First-principles data

According to r2SCAN meta-GGA, Ag substituting for Cd (site 2 of 2) in Cd2AlBiO6 [R3] (1 in 8) has a lattice parameter along the a axis of 5.355 Å, a lattice constant c of 15.01 Å, a ⟨d⟩ from the doped site to its 6 NNs of 2.329 Å and a ΔV$_{atom}$/V$_{atom}$ of 0.055 %.
According to HSE06 hybrid DFT, RbAgHgTe$_{2}$ (rubidium silver mercury telluride) [C2/m, No. 12] has a calculated E$_{g}$^dir of 0.886 eV and an orientationally averaged effective hole mass (harmonic average) of 0.286 m_e.
According to HSE06 hybrid DFT, SrRuNiSi2 [I-4m2] has a density of states within about 0.2 eV of the Fermi energy of 0.234 states/eV per atom.
At the optB86b-vdW level, a two-dimensional crystal of GeP [R$\bar{3}$m, No. 166] (3 ML) shows a conduction band minimum below the vacuum level of 4.90 eV.
At the HSE06 hybrid DFT level, neutral antisite Zr on the Si sublattice in Zr$_{2}$PtSi$_{2}$ (zirconium platinum silicide) [Immm, No. 71] (35-site supercell, all Δμ = 0 relative to the elemental phases) (remark: doubtful: it includes the strain energy of another functional's geometry) shows a formation energy of 3.60 eV.
According to PBEsol+U, the (010) facet of NbVO$_{5}$ (niobium vanadium oxide) [P2$_{1}$/m, No. 11] (3.7 Å thick film) has a conduction band minimum below the vacuum level of 4.30 eV.
At the DFT (PBEsol) level, ordered CaS$_{0.8}$Se$_{0.2}$ [C2/m, No. 12] shows a calculated E$_{gap}$ of 2.02 eV.
According to HSE06 hybrid DFT, ordered LaAl$_{0.75}$Ga$_{0.25}$O$_{3}$ [P$\bar{1}$, No. 2] (remark: doubtful: the cell is unstable against strain in DFT) has a G$_{H}$ of 84.55 GPa, a VRH Young's modulus of 221.8 GPa, a Poisson's ratio (Voigt–Reuss–Hill average) of 0.312, a longitudinal wave velocity of the polycrystalline aggregate of 6.768 km s⁻¹, a transverse sound velocity v$_{t}$ of the polycrystalline aggregate of 3.541 km s⁻¹ and a Debye temperature from elastic constants of 529.3 K.
At the optB88-vdW level, ordered Y$_{2}$Si$_{0.5}$Ge$_{0.5}$S (100) [I$\bar{4}$m2, No. 119] (11.3 Å thick film) (remark: doubtful: it includes the strain energy of another functional's geometry) shows a specific surface energy of 0.94 J m⁻².
At the r2SCAN meta-GGA level, a neutral missing Co atom in BaMg$_{2}$LaCo intermetallic [P4/mmm, No. 123] (30-site supercell, all Δμ = 0 relative to the elemental phases) shows a formation energy of -0.25 eV.
At the HSE06+D3(BJ) level, a two-dimensional crystal of ordered InSbSe$_{1.5}$Te$_{1.5}$ [P1, No. 1] (2 ML) (remark: doubtful) shows a work function φ of 5.52 eV.
At the r2SCAN meta-GGA level, the (100) facet of TiPt$_{7}$ intermetallic [I4/mmm, No. 139] (3.9 Å thick film) shows a specific surface energy of 2.23 J m⁻².